Calculated properties

| compound | case | functional | remark | result |
|---|---|---|---|---|
| HCOO on Mo(111) | 1.2 nm² cell | RPBE//rev-vdW-DF2 | the surface itself rearranges; a forced packing, past saturation | mean formation energy per adsorbate (12.5 per nm², against H2O(g), CH4(g) and H2(g)) 2.43 eV |
| NH-covered Si-terminated (101̄1) surface of hexagonal MoSi₂ | 1.07 nm² cell | RPBE//rev-vdW-DF2 | not checked against measurements; the surface itself rearranges; lies above a mixture of thinner and denser layers in rev-vdW-DF2 | mean formation energy per adsorbate (14.1 per nm², against NH3(g) and H2(g)) 0.15 eV |
| NH* adlayer on TiSi(210) (Si termination, b < c < a) | 0.97 nm² cell | optB88-vdW//rev-vdW-DF2 | not checked against measurements | mean formation energy per adsorbate (12.3 per nm², against NH3(g) and H2(g)) -0.49 eV |
| C₂H₅ on γ-phase TiAl(110) with Al termination | 1.37 nm² cell | optB88-vdW//rev-vdW-DF2 | not checked against measurements; the surface itself rearranges; at best metastable in rev-vdW-DF2; may be far too high, as forms that rebuild the surface were set aside | mean formation energy per adsorbate (9.5 per nm², against CH4(g) and H2(g)) 1.77 eV |
| layer of C adatoms on NiSi(010) with Ni/Si termination (lattice constants b < a < c) | 1.16 nm² cell | optB88-vdW//rev-vdW-DF2 | not checked against measurements | mean formation energy per adsorbate (0.9 per nm², against CH4(g) and H2(g)) 1.79 eV; mean formation energy per adsorbate (3.5 per nm², against CH4(g) and H2(g)) 1.80 eV; mean formation energy per adsorbate (5.2 per nm², against CH4(g) and H2(g)) 2.01 eV; mean formation energy per adsorbate (6.9 per nm², against CH4(g) and H2(g)) 2.12 eV |
| SiCl on Ni(111) | 0.85 nm² cell | r2SCAN+rVV10//rev-vdW-DF2 | not checked against measurements | mean formation energy per adsorbate (1.2 per nm², against SiH4(g), HCl(g) and H2(g)) -2.20 eV; mean formation energy per adsorbate (3.5 per nm², against SiH4(g), HCl(g) and H2(g)) -2.27 eV; mean formation energy per adsorbate (4.7 per nm², against SiH4(g), HCl(g) and H2(g)) -2.28 eV; mean formation energy per adsorbate (5.9 per nm², against SiH4(g), HCl(g) and H2(g)) -2.27 eV; mean formation energy per adsorbate (7.1 per nm², against SiH4(g), HCl(g) and H2(g)) -2.26 eV; mean formation energy per adsorbate (8.3 per nm², against SiH4(g), HCl(g) and H2(g)) -2.24 eV |
| an adlayer of SiF on Si-terminated tetragonal WSi2(112) | 1.24 nm² cell | r2SCAN+rVV10//rev-vdW-DF2 | not checked against measurements; the surface itself rearranges | mean formation energy per adsorbate (4.8 per nm², against HF(g), SiH4(g) and H2(g)) -1.48 eV; mean formation energy per adsorbate (8.0 per nm², against HF(g), SiH4(g) and H2(g)) -1.41 eV; mean formation energy per adsorbate (11.3 per nm², against HF(g), SiH4(g) and H2(g)) -1.26 eV |
| an adlayer of atomic N on Mo/N-terminated β-Mo2N(001) | 1.08 nm² cell | optB88-vdW//rev-vdW-DF2 | not checked against measurements; the surface itself rearranges; a forced packing, past saturation | mean formation energy per adsorbate (17.6 per nm², against N2(g)) -0.20 eV |
| OH on Rh(211) | 1.07 nm² cell | RPBE//rev-vdW-DF2 | the surface itself rearranges; at best metastable in rev-vdW-DF2 | mean formation energy per adsorbate (17.8 per nm², against H2O(g) and H2(g)) 0.70 eV |
| SiF on Ir(211) | 1.09 nm² cell | RPBE//rev-vdW-DF2 | - | mean formation energy per adsorbate (0.9 per nm², against HF(g), SiH4(g) and H2(g)) -3.45 eV; mean formation energy per adsorbate (3.7 per nm², against HF(g), SiH4(g) and H2(g)) -3.21 eV; mean formation energy per adsorbate (4.6 per nm², against HF(g), SiH4(g) and H2(g)) -3.13 eV; mean formation energy per adsorbate (5.5 per nm², against HF(g), SiH4(g) and H2(g)) -3.04 eV; mean formation energy per adsorbate (7.3 per nm², against HF(g), SiH4(g) and H2(g)) -2.80 eV; mean formation energy per adsorbate (9.1 per nm², against HF(g), SiH4(g) and H2(g)) -2.60 eV |
| BH on Cu(111) | 0.9 nm² cell | rev-vdW-DF2 | lies above a mixture of thinner and denser layers in rev-vdW-DF2 | mean formation energy per adsorbate (4.4 per nm², against BH3(g) and H2(g)) -1.02 eV; mean formation energy per adsorbate (8.9 per nm², against BH3(g) and H2(g)) -1.03 eV; mean formation energy per adsorbate (13.3 per nm², against BH3(g) and H2(g)) -0.99 eV |
| B adlayer on the Co(0001) surface | 0.85 nm² cell | RPBE//rev-vdW-DF2 | not checked against measurements; lies above a mixture of thinner and denser layers in rev-vdW-DF2; may be far too high, as forms that rebuild the surface were set aside | mean formation energy per adsorbate (12.9 per nm², against BH3(g) and H2(g)) -0.82 eV |
| an adlayer of BH on Ru(10-15) | 1.35 nm² cell | RPBE//rev-vdW-DF2 | lies above a mixture of thinner and denser layers in rev-vdW-DF2 | mean formation energy per adsorbate (8.9 per nm², against BH3(g) and H2(g)) -1.63 eV |
| F adlayer on the W(110) surface | 1.14 nm² cell | r2SCAN+rVV10//rev-vdW-DF2 | - | mean formation energy per adsorbate (0.9 per nm², against F2(g)) -4.14 eV; mean formation energy per adsorbate (2.6 per nm², against F2(g)) -4.22 eV; mean formation energy per adsorbate (5.3 per nm², against F2(g)) -4.23 eV; mean formation energy per adsorbate (7.9 per nm², against F2(g)) -4.23 eV; mean formation energy per adsorbate (10.5 per nm², against F2(g)) -4.21 eV; mean formation energy per adsorbate (14.1 per nm², against F2(g)) -4.14 eV |
| layer of adsorbed NH on N-terminated ε-TaN(101̄1) | 1.12 nm² cell | optB88-vdW//rev-vdW-DF2 | not checked against measurements; the surface itself rearranges; a forced packing, past saturation | mean formation energy per adsorbate (16.1 per nm², against NH3(g) and H2(g)) 0.46 eV; mean formation energy per adsorbate (17.0 per nm², against NH3(g) and H2(g)) 0.57 eV |
| an adlayer of NH2 on Si-terminated NbSi2(10-12) | 1.53 nm² cell | r2SCAN+rVV10//rev-vdW-DF2 | not checked against measurements | mean formation energy per adsorbate (0.7 per nm², against NH3(g) and H2(g)) -1.39 eV; mean formation energy per adsorbate (2.0 per nm², against NH3(g) and H2(g)) -1.34 eV; mean formation energy per adsorbate (3.9 per nm², against NH3(g) and H2(g)) -1.16 eV; mean formation energy per adsorbate (5.9 per nm², against NH3(g) and H2(g)) -0.96 eV |
| an adlayer of MeCp on Pt(111) | 1.29 nm² cell | RPBE//rev-vdW-DF2 | not checked against measurements | mean formation energy per adsorbate (0.8 per nm², against CH4(g) and H2(g)) 6.72 eV; mean formation energy per adsorbate (1.6 per nm², against CH4(g) and H2(g)) 6.91 eV; mean formation energy per adsorbate (2.3 per nm², against CH4(g) and H2(g)) 7.07 eV; mean formation energy per adsorbate (3.1 per nm², against CH4(g) and H2(g)) 7.58 eV |
| adsorbed layer of atomic carbon on TiSi₂(131) (C54 phase, Si/Ti-terminated, cell axes a < b < c) | 1.11 nm² cell | rev-vdW-DF2 | not checked against measurements; the surface itself rearranges; at best metastable in rev-vdW-DF2; may be far too high, as forms that rebuild the surface were set aside | mean formation energy per adsorbate (10.9 per nm², against CH4(g) and H2(g)) 1.96 eV |
| adlayer of TiCp on Al-terminated Al3Ti(110) | 1.4 nm² cell | rev-vdW-DF2 | not checked against measurements | mean formation energy per adsorbate (0.7 per nm², against Ti(s), CH4(g) and H2(g)) 3.97 eV; mean formation energy per adsorbate (2.1 per nm², against Ti(s), CH4(g) and H2(g)) 3.98 eV; mean formation energy per adsorbate (2.9 per nm², against Ti(s), CH4(g) and H2(g)) 3.98 eV; mean formation energy per adsorbate (3.6 per nm², against Ti(s), CH4(g) and H2(g)) 4.18 eV |
| an adlayer of SiH3 on Co/Si-terminated CoSi2(110) | 1.21 nm² cell | r2SCAN+rVV10//rev-vdW-DF2 | not checked against measurements | mean formation energy per adsorbate (6.6 per nm², against SiH4(g) and H2(g)) -0.92 eV; mean formation energy per adsorbate (7.4 per nm², against SiH4(g) and H2(g)) -0.73 eV; mean formation energy per adsorbate (8.2 per nm², against SiH4(g) and H2(g)) -0.60 eV; mean formation energy per adsorbate (9.9 per nm², against SiH4(g) and H2(g)) -0.26 eV |
| an adlayer of dmap on Al-terminated θ-CuAl2(001) | 1.46 nm² cell, dmap: 1-dimethylamino-2-propoxide | rev-vdW-DF2 | not checked against measurements; the surface itself rearranges; may be far too high, as forms that rebuild the surface were set aside | mean formation energy per adsorbate (4.8 per nm², against CH4(g), H2O(g), NH3(g) and H2(g)) 3.49 eV |
| Si-terminated Mo₃Si(110) with an adlayer of CHC | 1.35 nm² cell | RPBE//rev-vdW-DF2 | not checked against measurements | mean formation energy per adsorbate (0.7 per nm², against CH4(g) and H2(g)) 3.57 eV; mean formation energy per adsorbate (3.0 per nm², against CH4(g) and H2(g)) 3.51 eV; mean formation energy per adsorbate (4.4 per nm², against CH4(g) and H2(g)) 3.55 eV; mean formation energy per adsorbate (5.9 per nm², against CH4(g) and H2(g)) 3.58 eV |
| an adlayer of CN on Al/Rh-terminated RhAl(110) | 1.01 nm² cell | RPBE//rev-vdW-DF2 | not checked against measurements | mean formation energy per adsorbate (1.0 per nm², against CH4(g), NH3(g) and H2(g)) 2.75 eV; mean formation energy per adsorbate (3.0 per nm², against CH4(g), NH3(g) and H2(g)) 2.71 eV; mean formation energy per adsorbate (4.0 per nm², against CH4(g), NH3(g) and H2(g)) 2.70 eV; mean formation energy per adsorbate (5.9 per nm², against CH4(g), NH3(g) and H2(g)) 2.89 eV; mean formation energy per adsorbate (7.9 per nm², against CH4(g), NH3(g) and H2(g)) 3.11 eV; mean formation energy per adsorbate (15.8 per nm², against CH4(g), NH3(g) and H2(g)) 4.79 eV |
| adlayer of OH on the Si termination of MnP-type RhSi(011) in the b < a < c setting | 1.58 nm² cell | rev-vdW-DF2 | not checked against measurements; the surface itself rearranges; at best metastable in rev-vdW-DF2; lies above a mixture of thinner and denser layers in rev-vdW-DF2 | mean formation energy per adsorbate (13.3 per nm², against H2O(g) and H2(g)) -0.61 eV |